Simulation summary

Q: What does DD-RSH-CAM give for a substitutional carbon impurity at the yttrium site (C_Y) in C-type Y2O3 (24d site, 6-fold O coordination, mean distance 2.28 Å) (remark: the carriers may be the host's own; a charge may not be stable; this method missed its lab check)?
A: The lowest stable charge state is -3 e.

Q: What does HSE06 + Boltzmann transport with a constant mean free path give for Zr2Al4C5 (#166) (crystal structure from r2SCAN) (remark: the same calculation in r2SCAN missed its lab check; so anisotropic that a polycrystal's value can lie far from the mean)?
A: The apparent charge-carrier density from the modulus of the mean Hall constant at 295 K is 0.608 ×10²² cm⁻³ and the μ_H/λ at 295 K (mean free path λ in nm) is 2.02 cm2/V·s.

Q: What does r²SCAN+rVV10 give for an O atom (bonded to H and C, and to Si of the surface) of intact adsorbed EtOH on dried amorphous SiO2 substrate with exposed, strained silicon sites and 1.4 × 10¹⁴ free OH groups per cm² (adsorption density 0.69 nm⁻²) (remark: one small patch, and a learned potential made the glass; the surface is metastable, as it has a lower form)?
A: The bond distance R(O–H) is 0.97 Å, the bond distance R(O–C) is 1.48 Å, the O–Si bond length to the surface is 1.83 Å and the height above the topmost non-hydrogen atom of the adsorbate-free surface is 0.2 Å.

Q: What does r²SCAN with semicore states give for an In atom (bonded to 5 O at 2.05 to 2.30 Å) in amorphous indium-gallium oxide (3:1 In:Ga) (defect-free, melt-quenched sample 4) (remark: such values missed their lab check, which had only other elements; a learned potential made the glass)?
A: The ¹¹⁵In nuclear quadrupole coupling constant (C_Q) is -161 MHz.

Q: What does r²SCAN on r²SCAN+rVV10 geometries give for a surface Si atom (bonded to 3 Si, and to Mg of the adsorbate; 0.1 Å above the adsorbate-free surface's top heavy atom) beside the adsorbed product of the step Si-H* + MgCp2 → Si-Mg(C5H5)* + CpH on 2×1-reconstructed Si(100) slab with both atoms of every dimer singly H-terminated (adsorption density 0.85 nm⁻²) (remark: the product may have lower forms)?
A: The ground-state q_Bader(Si) is -0.46 e and the Bader charge on core-ionised Si, counting the hole's positive charge is -1.53 e.

Q: What does scalar-relativistic r²SCAN give for a neutral Ge atom interacting with a second neutral Ge atom in vacuum (lowest electronic state found, head-on collision, vs. center-of-mass energy) (remark: not checked against measurements)?
A: The minimum approach distance at an energy of 1 eV is 1.728 Å, the minimum approach distance at an energy of 3 eV is 1.639 Å, the minimum approach distance at an energy of 10 eV is 1.467 Å, the minimum approach distance at an energy of 30 eV is 1.255 Å, the minimum approach distance at an energy of 100 eV is 1.004 Å and the minimum approach distance at an energy of 300 eV is 0.798 Å.

Q: What does r²SCAN + T-matrix and Boltzmann transport give for a substitutional arsenic impurity at the aluminum site (As_Al) in wurtzite AlN (#186) (defect charge q = 0, n_def = 1 × 10^20 cm^-3, orientation-averaged) (remark: this method missed its lab check)?
A: The lattice thermal conductivity (T = 300 K, boundary mean free path Λ_b = 20 nm) is 27.1 W m-1 K-1, the lattice thermal conductivity (T = 300 K, boundary mean free path Λ_b = 100 nm) is 52.1 W m-1 K-1 and the lattice thermal conductivity (T = 300 K, boundary mean free path Λ_b = 1000 nm) is 76.8 W m-1 K-1.

Task: estimate the PW6B95-D3(BJ)//ωB97X-D3(BJ) result for the gas-phase abstraction NbCl5 + CH3 → NbCl4 + CH3Cl (remark: the same calculation in ωB97M-V missed its lab check on transition metals' reaction enthalpies).
Answer: H(products) − H(reactants) at 298 K -72.9 kJ mol⁻¹

Q: What does PBEsol + defect scattering theory give for a substitutional selenium impurity (Se_Mo) in Mo (#229)?
A: The residual resistivity increase per at.% of defects, dilute limit is 7.51 μΩ cm per at.%.

Task: estimate the LAK on r²SCAN geometries result for an H atom (neighbours In at 2.29 Å (which has 5 O); nearest O at 2.36 and 2.42 Å) with the most spin in its sphere at interstitial H (charge 0; as H on metal; nearest metals In at 2.3 Å, Ga at 3.1 Å, In at 3.1 Å, Zn at 3.2 Å and In at 3.2 Å) in low-density a-InGaZnO4 model with ρ = 5.24 g·cm⁻³ (remark: a learned potential made the glass; this form is never the stable one in HSE06).
Answer: integrated s spin density within the atom's PAW sphere 0.322 electrons

Q: What does PBEsol (partly with r²SCAN force constants) + T-matrix and Boltzmann transport give for As on Ga's site in zinc-blende GaP (F-43m) (charge +2, no free-carrier scattering, 1e20 defects/cm³) (remark: the same calculation in r2SCAN missed its lab check on dopants that give free carriers; the defect's scattering is probably a little low)?
A: The avg. phonon-defect scattering rate (ΔIFC only, f = 0.5 THz) is 0.0017 ns⁻¹, the avg. phonon-defect scattering rate (ΔIFC only, f = 1 THz) is 0.031 ns⁻¹, the avg. phonon-defect scattering rate (ΔIFC only, f = 1.5 THz) is 0.18 ns⁻¹, the avg. phonon-defect scattering rate (ΔIFC only, f = 2 THz) is 1.8 ns⁻¹ and the avg. phonon-defect scattering rate (ΔIFC only, f = 3 THz) is 41 ns⁻¹.

Q: What does DFT (r2SCAN) give for B at the coincidence-site interface joining Mo(110) to TiN(001) (one impurity atom per 0.84 nm², near-coincidence match of 12:10 surface cells, in-plane rotation 26.2°, misfit accommodated by straining TiN -1.9% and -4.1%) (remark: not checked against measurements; an idealized interface, with no sites tried inside the TiN; the fracture surfaces are metastable)?
A: The ΔE_FS of an interstitial solute, bulk Mo site to Mo fracture surface (negative if bound) is -2.95 eV.

Q: What does LAK on r²SCAN geometries give for a Ga atom (neighbours O at 1.81, 1.85 and 1.86 Å; H at 1.58 Å; nearest metal Ga at 2.98 Å; 1.58 Å from the defect) at an O vacancy holding one H (charge -1; as H on metal; the missing O was bonded to 2 In and 1 Ga; nearest metals Ga at 1.7 Å, In at 2.3 Å, In at 2.4 Å, Ga at 3.1 Å and In at 3.2 Å) in amorphous In-Ga oxide (In:Ga = 1:1) (remark: such values missed their lab check; a learned potential made the glass; metals trap two of the electrons, and in HSE06 such forms are almost never as stable as charge +1)?
A: The ⁷¹Ga quadrupolar coupling constant C_Q is -8.9 MHz and the electric field gradient asymmetry parameter is 0.43.

Q: What does r²SCAN+rVV10 give for one K atom on free-standing pristine monolayer 1T-PtSe2 (at the transition state for passing through)?
A: The net spin moment is 1 μB.

Task: estimate the PBE0-D3(BJ)/SMD//B3LYP-D4 result for the aqueous cleavage of the Si-N bond of Si(NHSiH3)2(OH)-NHSiH3 (a cluster model of silicon nitride) by water (helped by H2PO4⁻) (3 further explicit waters, etchant at 1 mol/L, associative path) (remark: this method missed its lab check; the change with temperature is unreliable; ωB97M-V's Si-N barriers are far below those from measured etch rates).
Answer: base-10 logarithm of the per-bond Eyring rate in s⁻¹ at 80 °C and an etchant concentration of 1 mol L⁻¹ 0.0 and base-10 logarithm of the per-bond Eyring rate in s⁻¹ at 160 °C and an etchant concentration of 1 mol L⁻¹ 0.5

Q: What does RPBE on rescaled r²SCAN geometries give for Cu (#225) (remark: not checked against measurements)?
A: The bulk Sharvin conductance per unit area in the [110] direction at 300 K is 1.12 ×10¹⁵ S/m².